{"compound": "Si(100)-(2×1):H (one H per dimer atom)", "system": "reaction Si-H* + Al(OiPr)3 → Si-Al(OiPr)2* + iPrOH (ligand exchange on a hydrogen-ended surface), cell area 1.18 nm²", "method": "r2SCAN+rVV10", "newly formed Al–Si bond distance in the final state [angstrom]": 2.42}